Computed values

α-Si3N4 (P31c), C on Si's site, on the 6c site with 4 N neighbours at a mean 1.74 Å | DD-RSH-CAM (remark: this charge state isn't settled) | distance between C and its nearest neighbor N in the +2 charge state 1.34 Å | C displacement from the ideal lattice site, charge state +2 0.34 Å | distance between C and its nearest neighbor N in the +1 charge state 1.50 Å | C displacement from the ideal lattice site, charge state +1 0.10 Å | distance between C and its nearest neighbor N in the 0 charge state 1.50 Å | C displacement from the ideal lattice site, charge state 0 0.09 Å
ordered In₀.₁₂₅Al₀.₈₇₅N (Cm, monoclinic), C interstitial defect, ordered phase of the alloy | DFT-HSE06 | distance between C and its nearest neighbor N in the +4 charge state 1.36 Å | distance between C and its nearest neighbor N in the +2 charge state 1.17 Å | distance between C and its nearest neighbor N in the +1 charge state 1.24 Å | distance between C and its nearest neighbor N in the 0 charge state 1.31 Å | distance between C and its nearest neighbor N in the -1 charge state 1.39 Å | distance between C and its nearest neighbor N in the -2 charge state 1.54 Å
Si₂ON₂ (disilicon dinitride oxide) (Cmc2₁, orthorhombic), substitutional C on the Si site | DFT-HSE06 (remark: this charge state isn't settled) | distance between C and its nearest neighbor N in the +1 charge state 1.38 Å | C displacement from the ideal lattice site, charge state +1 0.69 Å | distance between C and its nearest neighbor O in the 0 charge state 1.44 Å | C displacement from the ideal lattice site, charge state 0 0.09 Å | distance between C and its nearest neighbor O in the -2 charge state 1.42 Å | C displacement from the ideal lattice site, charge state -2 1.02 Å
ScAl7N8 (Cm), C on N's site, an ordered alloy, on the 4b site with 3 Al + 1 Sc neighbours at a mean 1.91 Å | DFT-r2SCAN | distance between C and its nearest neighbor N in the +5 charge state 1.34 Å | C displacement from the ideal lattice site, charge state +5 1.65 Å | distance between C and its nearest neighbor N in the +4 charge state 1.45 Å | C displacement from the ideal lattice site, charge state +4 1.56 Å | distance between C and its nearest neighbor N in the +3 charge state 1.54 Å | C displacement from the ideal lattice site, charge state +3 1.51 Å
ordered Ga₀.₁₂₅Al₀.₈₇₅N (Cm, monoclinic), C interstitial defect, ordered phase of the alloy | DD-RSH-CAM | distance between C and its nearest neighbor N in the +4 charge state 1.36 Å | distance between C and its nearest neighbor N in the +2 charge state 1.16 Å | distance between C and its nearest neighbor N in the +1 charge state 1.23 Å | distance between C and its nearest neighbor N in the 0 charge state 1.31 Å | distance between C and its nearest neighbor N in the -1 charge state 1.40 Å | distance between C and its nearest neighbor N in the -2 charge state 1.49 Å